Computed values

amorphous-phase InGaZnO<sub>4</sub>, H atom (neighbours Zn at 1.78 Å (which has 4 O), Ga at 1.80 Å (4 O), In at 2.08 Å (5 O); nearest O at 2.41 and 2.43 Å) at interstitial H (charge -1; as H on metal; nearest metals Zn at 1.8 Å, Ga at 1.8 Å, In at 2.1 Å, In at 2.7 Å and Zn at 3.1 Å) | LAK on r2SCAN geometries (remark: such values missed their lab check, which had only other elements; a learned potential made the glass; usually not the lowest form at this charge) | C_Q(²H): 0.046 MHz | quadrupolar asymmetry parameter η<sub>Q</sub>: 0.76